Computed values

According to HSE06, BaMg2AgGe (I4mm, #107) has an average DOS within approximately ±0.4 eV of the Fermi level of 0.365 states/eV per atom.

At the r2SCAN+SOC level, a neutral Ru-on-Ge antisite in BaRu2Ge2 (Fddd, #70) (30-atom cell) shows an average DOS within approximately ±0.4 eV of the Fermi level of 0.438 states/eV per atom.

At the HSE12s level, HfZrIr4Zn2 (P4/mmm) (remark: doubtful) shows an average DOS within approximately ±0.4 eV of the Fermi level of 0.087 states/eV per atom.

According to r2SCAN+D3(BJ), Zr substituting for Ta (14-fold site) in Ta2Se (P4/nmm) (1 in 16) has an average DOS within approximately ±0.4 eV of the Fermi level of 0.522 states/eV per atom.